DFT results

[RPBE ΔSCF on r2SCAN+rVV10 geometries] pristine CoSi2(111) terminated by a complete Si–Co–Si triple layer, surface Co atom (bonded to 7 Si, and to Mg of the adsorbate; 0.6 Å below the adsorbate-free surface's top heavy atom) beside intact adsorbed MgCp2, coverage 0.91 per nm² (remark: its lab check passed, but had no case like this; partly dissociated, with a bond stretched by over 18%): core-level Co 2p3/2 binding-energy shift (relative to the substrate's own line) = -0.03 eV